Computed values

| compound | symmetry | theory | remark | result |
|---|---|---|---|---|
| hexagonal CaCuBi | P6₃/mmc | r²SCAN + spin-orbit coupling | The undoped crystal's own electrons and holes change the coefficient by 10 μV/K or more up to 10²⁰ per cm³ at 300 K, up to 10²⁰ at 600 K and up to 10²⁰ at 900 K, and the second set's often at heavier doping and lower temperature too. Those values, of which some even have their sign reversed, hang on the overlap, and on giving electrons and holes the same relaxation time. r2SCAN can close a real gap | S (undoped, τ ∝ 1/DOS, 300 K) 50 μV K⁻¹; S (undoped, τ ∝ 1/DOS, 600 K) 67 μV K⁻¹; S (undoped, τ ∝ 1/DOS, 900 K) 59 μV K⁻¹ |
| tetragonal TlSe | I4/mcm | HSE06 + spin-orbit coupling | - | S (undoped, τ ∝ 1/DOS, 300 K) -86 μV K⁻¹; S (undoped, τ ∝ 1/DOS, 600 K) -37 μV K⁻¹; S (undoped, τ ∝ 1/DOS, 900 K) -13 μV K⁻¹ |
| tetragonal Cu₂InAlTe₄ | I-42m | HSE06 + spin-orbit coupling | - | S (undoped, τ ∝ 1/DOS, 600 K) -609 μV K⁻¹; S (undoped, τ ∝ 1/DOS, 900 K) -416 μV K⁻¹ |
| monoclinic Al₃AsTe₃ | Cm | r²SCAN + spin-orbit coupling | The undoped crystal's own electrons and holes change the coefficient by 10 μV/K or more up to 10¹⁹ per cm³ at 900 K, and the second set's often at heavier doping and lower temperature too. Those values hang on the gap, and on giving electrons and holes the same relaxation time. r2SCAN usually makes a gap too narrow. HSE06 gives these bands a gap of 1.13 eV | S (undoped, τ ∝ 1/DOS, 600 K) -514 μV K⁻¹; S (undoped, τ ∝ 1/DOS, 900 K) -320 μV K⁻¹ |
| tetragonal Ag₂MgO₄ | I4₁/a | r²SCAN + spin-orbit coupling | The undoped crystal's own electrons and holes change the coefficient by 10 μV/K or more up to 10¹⁸ per cm³ at 900 K, and the second set's often at heavier doping and lower temperature too. Those values hang on the gap, and on giving electrons and holes the same relaxation time. r2SCAN usually makes a gap too narrow; The holes are so heavy that they may hop rather than move in bands, which the calculation assumes | S (undoped, τ ∝ 1/DOS, 900 K) -745 μV K⁻¹ |
| pyrargyrite Ag₃SbS₃ | - | r²SCAN + spin-orbit coupling | The undoped crystal's own electrons and holes change the coefficient by 10 μV/K or more up to 10¹⁸ per cm³ at 900 K, and the second set's often at heavier doping and lower temperature too. Those values hang on the gap, and on giving electrons and holes the same relaxation time. r2SCAN usually makes a gap too narrow. HSE06 gives these bands a gap of 1.44 eV | S (undoped, τ ∝ 1/DOS, 600 K) 515 μV K⁻¹; S (undoped, τ ∝ 1/DOS, 900 K) 402 μV K⁻¹ |
| chalcopyrite CuInSe2 | I-42d | r²SCAN + spin-orbit coupling | The undoped crystal's own electrons and holes change the coefficient by 10 μV/K or more up to 10¹⁹ per cm³ at 300 K, up to 10²⁰ at 600 K and up to 10²⁰ at 900 K, and the second set's often at heavier doping and lower temperature too. Those values, of which some even have their sign reversed, hang on the gap, and on giving electrons and holes the same relaxation time. r2SCAN can close a real gap | S (undoped, τ ∝ 1/DOS, 300 K) -5 μV K⁻¹; S (undoped, τ ∝ 1/DOS, 600 K) -3 μV K⁻¹; S (undoped, τ ∝ 1/DOS, 900 K) -10 μV K⁻¹ |
| MgZn7O8 | P3m1 | r²SCAN + spin-orbit coupling | - | S (undoped, τ ∝ 1/DOS, 900 K) -832 μV K⁻¹ |